* Fe3S (space group I-4), (100) surface, 8.9 Å film: r²SCAN (remark: doubtful) electron work function 4.4 eV
* (11$\bar{2}$0) Sc$_2$NS surface (space group P6$_3$/mmc, no. 194), 8.3 Å film: HSE06 electron work function 2.7 eV
* (110) TiTaMo$_2$ surface (space group P4mm, no. 99), 11.1 Å film: LDA electron work function 4.8 eV
* (010) Ni$_7$Al$_3$ surface (space group C2/m, no. 12), 3.6 Å film: WC electron work function 4.5 eV
* SrPt2CuGa (space group I-4m2), (100) surface, 6.3 Å film: HISS (remark: doubtful) electron work function 3.7 eV
* (100) HfAu$_5$ surface (space group C2/m, no. 12), 17.6 Å film: r2SCAN+SOC electron work function 5.0 eV
* (110) MgHfCuZn surface (space group F$\bar{4}$3m, no. 216), 4.5 Å film: r²SCAN electron work function 3.9 eV
* (100) TaMo surface (space group C2/m, no. 12), 4.0 Å film: HSE06 electron work function 4.2 eV